{"formula": "TiGa3", "sg": "Pm-3m", "xc": "RPA@PBEsol", "remark": "doubtful: it includes the strain energy of another functional's geometry", "E_form [eV/atom]": -0.3}
{"formula": "C20H12As4S4", "sg": "C2/c", "xc": "PET-MAD-S 1.6+D3(BJ) (machine-learned potential)", "E_form [eV/atom]": 0.1}
{"formula": "Fe4Cd3Ge", "sg": "P4/mmm", "xc": "PET-OMat-S (machine-learned potential)", "E_form [eV/atom]": 0.3}
{"formula": "La3Mn2O7", "sg": "I4/mmm", "xc": "DFT-r2SCAN", "E_form [eV/atom]": -3.0}
{"formula": "Rh7Tl", "sg": "Fm-3m", "xc": "DFT-PBEsol", "E_form [eV/atom]": 0.1}
{"formula": "ZrNbAl6", "sg": "Amm2", "xc": "PET-MAD-S 1.6 (machine-learned potential)", "E_form [eV/atom]": -0.4}
{"formula": "Na2InScSe4", "sg": "I-4", "xc": "DFT-PBEsol", "E_form [eV/atom]": -1.0}
{"formula": "Sr2NiCu", "sg": "P63/mmc", "xc": "WC", "E_form [eV/atom]": 0.0}
{"formula": "TiCo2CuAlGa", "sg": "Pmm2", "case": "ordered Pmm2 structure with 0% unlike-atom pairs", "xc": "DFT-r2SCAN", "E_form [eV/atom]": -0.3}
{"formula": "AgGa5", "sg": "I4/mcm", "xc": "DFT-HSE06", "E_form [eV/atom]": 0.1}
{"formula": "CuCdZn2O4", "sg": "P3m1", "xc": "PBEsol+D3(BJ)", "remark": "doubtful: it includes the strain energy of another functional's geometry", "E_form [eV/atom]": -1.0}
{"formula": "ZrNbPt2Pd4", "sg": "P4/mmm", "xc": "TPSS", "remark": "doubtful: it includes the strain energy of another functional's geometry", "E_form [eV/atom]": -0.6}
{"formula": "Fe4CoAl5", "sg": "P4/mmm", "xc": "DFT (LDA)", "E_form [eV/atom]": -0.5}
{"formula": "Pb5Sn3", "sg": "P4/mmm", "xc": "PET-OMat-S (machine-learned potential)", "E_form [eV/atom]": 0.0}
{"formula": "Pd5PtC2", "sg": "C2", "xc": "DFT-HSE06", "E_form [eV/atom]": 0.1}
{"formula": "V2B", "sg": "I4/mcm", "xc": "DFT (LDA)", "remark": "doubtful: it includes the strain energy of another functional's geometry", "E_form [eV/atom]": -0.6}